1. tetragonal KLaTi2Bi2O2 (P4/nmm): r²SCAN+rVV10 formation enthalpy -1.82 eV/atom
2. monoclinic Rh2SnAs (P2_1/m): r²SCAN+rVV10 formation enthalpy -0.56 eV/atom
3. tetragonal RbHfON (P4/nmm): r²SCAN+rVV10 G-modulus 33 GPa, E-modulus 86 GPa
4. CuAt (F-43m): r²SCAN+rVV10 calculated density 7.64 g/cm^3, energy above the convex hull of competing phases 61 meV atom⁻¹
5. monoclinic La2Hf2O7 (P2_1): r²SCAN cell volume per atom 14.2 Å³/atom
6. CaAgN (I4/mmm), neutral N vacancy: r²SCAN total magnetic moment change ΔM upon vacancy formation 0.00 Bohr magnetons
7. orthorhombic BeSiAs2 (Pmc2_1): HSE cell volume per atom 18.9 Å³/atom
8. monoclinic Ga11AlO18 (Cm), H interstitial: the study of a defect in DD-RSH-CAM (with r²SCAN+rVV10's lattice and size correction) DD-RSH-CAM acceptor transition level of the defect relative to the valence band maximum 5.54 eV, depth of the deepest CTL from the closest band edge (DD-RSH-CAM functional) 0.49 eV, DD-RSH-CAM donor ionization energy of interstitial hydrogen (level below EC) 0.49 eV, DD-RSH-CAM defect formation energy of the +1 hydrogen interstitial at the valence band edge (relative to gaseous H2) -3.43 eV
9. (0001) hexagonal Ir2CuB surface (P6_3/mmc): r²SCAN (remark: on the Ir side of (0001), next to Ir) energy barrier for dissociating gaseous H2O on the surface (r²SCAN) 0.31 eV, Ea(H2O* dissociation, r2SCAN) 0.79 eV, transition-state (TS) energy for H2O splitting at the r2SCAN level 0.31 eV, r2SCAN dissociative adsorption energy of H2O (adjacent fragments) -0.43 eV
10. orthorhombic Ba2LuHfHO5 (Pma2): a fit to the RPA's screening (on r²SCAN's bands) inverse screening length μ 1.39 Å⁻¹
11. orthorhombic KBaO(OH) (Cmcm): r²SCAN+rVV10 formation enthalpy -2.00 eV/atom
12. hexagonal CoRu2Zn (P-6m2): r²SCAN G-modulus 104 GPa, E-modulus 270 GPa